Calculated properties

- SnS$_{2}$/SnS$_{2}$ bilayer in AbC CbA registry with the top layer rotated in plane by 180°, under 8 GPa of vertical compressive stress, atomic planes lettered upward, capitals mark anions: HSE06-D3(BJ) on r2SCAN+rVV10 geometries (remark: not checked against measurements; sensitive to the layer spacing, which this method didn't relax) energy (enthalpy) with respect to AbC AcB stacking 527.29 meV per unit cell
- bilayer ZrSe$_{2}$ (antiparallel, midway between AbC AcB and AbC BaC), under 4 GPa of vertical compressive stress, atomic planes lettered upward, capitals mark anions: rev-vdW-DF2 (remark: not checked against measurements; sensitive to the choice of valence shells) energy (enthalpy) with respect to AbC AcB stacking 36.73 meV per unit cell, d$_{int}$ (distance between the layers' facing atomic planes) 2.785 Å
- bilayer PtS$_{2}$ (antiparallel, midway between AbC AcB and AbC BaC), under 1 GPa of vertical compressive stress, atomic planes lettered upward, capitals mark anions: LDA (remark: not checked against measurements) energy (enthalpy) with respect to AbC AcB stacking 39.34 meV per unit cell, d$_{int}$ (distance between the layers' facing atomic planes) 2.662 Å
- HfS$_{2}$/HfS$_{2}$ bilayer in AbC CbA registry with the top layer rotated in plane by 180°, under 4 GPa of vertical compressive stress, atomic planes lettered upward, capitals mark anions: optB86b-vdW (remark: not checked against measurements; sensitive to the choice of valence shells) energy (enthalpy) with respect to AbC AcB stacking 183.09 meV per unit cell, d$_{int}$ (distance between the layers' facing atomic planes) 3.100 Å
- bilayer SnSe$_{2}$ (antiparallel, midway between AbC AcB and AbC BaC), under 1 GPa of vertical compressive stress, atomic planes lettered upward, capitals mark anions: optB86b-vdW (remark: not checked against measurements; sensitive to the choice of valence shells) energy (enthalpy) with respect to AbC AcB stacking 37.82 meV per unit cell, d$_{int}$ (distance between the layers' facing atomic planes) 2.887 Å
- PtSe$_{2}$/PtSe$_{2}$ bilayer in AbC CbA registry with the top layer rotated in plane by 180°, under 2 GPa of vertical compressive stress, atomic planes lettered upward, capitals mark anions: HSE06-D3(BJ) on r2SCAN+rVV10 geometries (remark: not checked against measurements; sensitive to the layer spacing, which this method didn't relax) energy (enthalpy) with respect to AbC AcB stacking 342.48 meV per unit cell
- an antiparallel bilayer of HfSe2 with its upper layer shifted 5/12 of the cell's long diagonal from AbC CbA stacking, under a vertical pressure of 8 GPa, sites lettered from the bottom, anions in capitals, AbC AcB is at 1/3: r2SCAN+rVV10 (remark: not checked against measurements) energy (enthalpy) with respect to AbC AcB stacking 33.23 meV per unit cell, d$_{int}$ (distance between the layers' facing atomic planes) 2.670 Å, potential step (top vacuum minus bottom vacuum) 58.7 mV